{"compound": "zirconium boride (ZrB2)", "space_group": "P6/mmm, #191", "system": "Mo_Zr defect", "method": "RPBE on r²SCAN geometries", "remark": "not checked against measurements; may not be converged with the cell's size", "Mo impurity formation energy, referenced to bulk Mo and bulk Zr [eV]": 2.33}
{"compound": "zinc interstitial in amorphous SiO2", "system": "charge 0, mean over cells' lowest sites", "method": "r²SCAN+rVV10 on r²SCAN geometries", "remark": "not checked against measurements; a learned potential made the glass", "dissolution energy relative to bulk Zn [eV]": 1.35, "incorporation energy relative to an isolated Zn atom [eV]": -0.33}
{"compound": "tantalum nitride (Ta2N)", "space_group": "P-31m, #162", "system": "bound Cl–vacancy pair, with the vacancy on the N site,, the lowest of the inequivalent N sites, Cl next to 6 Ta, including the vacancy's formation, Cl taken from Cl2 gas, removed N referred to the pure element", "method": "RPBE on rescaled r²SCAN geometries", "remark": "not checked against measurements", "E_sol (no ZPE) [eV]": 5.95, "solution energy E_sol with r²SCAN ZPE [eV]": 6.00}
{"compound": "additional Mo atom dissolved in a-SiC:H (42% H)", "system": "charge +2, Fermi level at mid-gap, mean over cells' lowest sites", "method": "r²SCAN", "remark": "not checked against measurements; the glass is a bond-switching model", "dissolution energy relative to bulk Mo [eV]": 4.90, "incorporation energy relative to an isolated Mo atom [eV]": -0.71}
{"compound": "a-C:H with 36 at.% H (modeled as C96H54)", "system": "one CO molecule, at one cell's lowest site, centred 2.67 Å from the nearest atom of the undisturbed glass, closest contact O to H 2.52 Å", "method": "r²SCAN+rVV10", "remark": "not checked against measurements; the glass is a bond-switching model; for the intact gas, which may also react with the glass", "insertion energy (from the gas phase, negative when bound) [eV]": -0.39, "zero-point correction to the dissolution energy [eV]": 0.03}
{"compound": "NiAl", "space_group": "Pm-3m", "system": "Pd on Al's site, rich limits set by the pure elements or spontaneous vacancies, ignoring other compounds", "method": "PBEsol on r²SCAN geometries", "remark": "not checked against measurements", "Pd impurity formation energy in the Ni-rich limit, referenced to bulk Pd [eV]": -0.49, "Pd impurity formation energy in the Al-rich limit, referenced to bulk Pd [eV]": 0.63}
{"compound": "nickel silicide (NiSi)", "space_group": "Pnma, #62", "system": "Ge_Si defect", "method": "optB86b-vdW on r²SCAN geometries", "remark": "not checked against measurements", "Ge impurity formation energy, referenced to bulk Ge and bulk Si [eV]": 0.43}
{"compound": "titanium nitride (TiN)", "space_group": "Fm-3m, #225", "system": "bound B–vacancy pair, with the vacancy on the Ti site,, B next to 3 N, including the vacancy's formation, B taken from α-rhombohedral B, removed Ti referred to the pure element", "method": "PBEsol on rescaled r²SCAN geometries", "remark": "not checked against measurements", "E_sol (no ZPE) [eV]": 4.48}
{"compound": "organosilicate glass (SiCOH) with CH2 as a quarter of its bridges (modelled as Si32C16O48H32)", "system": "one N2 molecule, at one cell's lowest site, centred 2.8 Å from the nearest atom of the undisturbed glass, closest contact N to H 2.88 Å", "method": "r²SCAN on r²SCAN+rVV10 geometries", "remark": "not checked against measurements; the glass is a bond-switching model", "insertion energy (from the gas phase, negative when bound) [eV]": -0.06}
{"compound": "silver interstitial in amorphous Cu50Ta50", "system": "relaxed from the largest voids, mean over sites", "method": "RPBE on r²SCAN geometries", "remark": "not checked against measurements; a learned potential made the glass", "dissolution energy relative to bulk Ag [eV]": 1.09, "insertion energy at the transition state of the easiest hop, with respect to bulk Ag [eV]": 2.24}
{"compound": "added Ba atom in a-SiN:H (H content 20 at.%)", "system": "charge +2, Fermi level at mid-gap, mean over cells' lowest sites", "method": "DD-PBE0 on r²SCAN geometries", "remark": "not checked against measurements; the glass is a bond-switching model; the guest binds to a flaw of the glass in some cells", "incorporation energy relative to an isolated Ba atom [eV]": -3.58}
{"compound": "amorphous SiO2 of low density", "system": "one N2 molecule, at one cell's lowest site, centred 3.19 Å from the nearest atom of the undisturbed glass, closest contact N to O 3.18 Å", "method": "rev-vdW-DF2 on r²SCAN+rVV10 geometries", "remark": "not checked against measurements; the glass is a bond-switching model", "insertion energy (from the gas phase, negative when bound) [eV]": -0.20}
{"compound": "tantalum nitride (TaN)", "space_group": "P-62m, #189", "system": "F_i defect, most stable site, F next to 4 Ta and 6 N, F taken from F2 gas", "method": "PBEsol on rescaled r²SCAN geometries", "remark": "not checked against measurements", "E_sol (no ZPE) [eV]": -0.78, "solution energy E_sol with r²SCAN ZPE [eV]": -0.72}
{"compound": "silver interstitial in amorphous Na2Si2O5", "system": "charge 0, mean over cells' lowest sites", "method": "r²SCAN", "remark": "not checked against measurements; a learned potential made the glass", "dissolution energy relative to bulk Ag [eV]": 2.46, "incorporation energy relative to an isolated Ag atom [eV]": -0.42}
{"compound": "TiSi2", "space_group": "Fddd", "system": "interstitial Au", "method": "r²SCAN", "remark": "not checked against measurements", "dissolution energy of Au, referenced to bulk Au [eV]": 3.21}
{"compound": "Ti3SiC2", "space_group": "P63/mmc, #194", "system": "Al_Si defect", "method": "PBEsol on r²SCAN geometries", "remark": "not checked against measurements", "Al impurity formation energy, referenced to bulk Al and bulk Si [eV]": 0.51}